DFT results

crystal, symmetry, case, method, remark, result
θ-Al2O3, C2/m, "Vac_O–Vac_Al complex, charge -2, spin 1/2, on the Al site with 4 O at a mean 1.77 Å and the O site with 3 Al at a mean 1.83 Å, about Cs symmetry, nucleus: Al with 6 O at 1.81 to 2.08 Å, part of the defect, 7.56 Å from the atom with the most spin", DD-PBE0 on HSE06 geometries, the isotropic part lacks core polarization, ²⁷Al Fermi contact coupling A_iso 0.28 MHz; ²⁷Al dipolar hyperfine coupling b (A_∥ = a_iso + 2b) 0.05 MHz
bare Cu(100) surface, -, "ordered monolayer of the thiol C6H5F9S (R-SH → RS* + ½ H2, R = 1H,1H,2H,2H-perfluorohexyl), surface density 2.63 molecules per nm², 1 in each cell", rev-vdW-DF2, this kind of calculation missed its lab check; without the metal adatoms that real thiolates bind; such changes were mostly too negative, ΔWF upon coating -0.72 eV
amorphous ternary oxide containing gallium and zinc in a mole ratio of 1 to 5, -, "Ga atom (bonded to 4 O at 1.82 to 1.89 Å) (the higher in coupling of 2 such), no defects, quench #7", r²SCAN with semicore states, such values missed their lab check; a learned potential made the glass, ⁷¹Ga quadrupole coupling C_Q (eQV_zz/h) 14.1 MHz
monoclinic HfO2, P21/c, "interstitial Rh, charge 0, spin 1/2, about C1 symmetry, nucleus: Hf with 7 O at 2.04 to 2.35 Å, 2.9 Å from the atom with the most spin", r²SCAN on HSE06 geometries, this charge is never the stable one, Voronoi spin population of the atom -0.008 electrons
reaction Zr(MeCp)(CH3)* → Zr(MeCp)* + CH3* on Al-terminated D023-ZrAl3(110), -, -, RPBE//rev-vdW-DF2, this method puts whole depositions too far uphill, "energy change of the surface reaction, each species adsorbed on its own -0.32 eV"
gaseous Te(NH2)(NEt2), -, name: amido(diethylamido)tellurium, B2GP-PLYP-D3(BJ)//ωB97X-D3(BJ), not checked against measurements, first vertical ionization energy 7.85 eV; electron affinity (adiabatic) 0.35 eV; E(neutral) − E(anion) at the anion's equilibrium geometry 1.56 eV
amorphous ternary oxide containing indium and zinc in a mole ratio of 2 to 1, -, "In atom (bonded to 6 O; to 5 O without the defect; 2.50 Å from the defect) at interstitial H (charge -1; as a hydroxyl; nearest metals Zn at 2.3 Å, In at 2.5 Å, In at 2.7 Å, In at 2.8 Å and In at 2.9 Å)", r2SCAN meta-GGA, "such values missed their lab check, which had only other elements; a learned potential made the glass; it may ionize in a larger cell; metals trap two of the electrons, and in HSE06 such forms are almost never as stable as charge +1; the sign means little, as η is near 1", ¹¹⁵In quadrupolar coupling constant C_Q 175 MHz; EFG asymmetry parameter η 0.97
the gas-phase ligand exchange MoO2Br2 + TiCl4 → MoO2BrCl + TiBrCl3, -, -, PW6B95-D3(BJ)//ωB97X-D3(BJ), not checked against measurements, enthalpy change of the reaction at 298 K 4.4 kJ mol⁻¹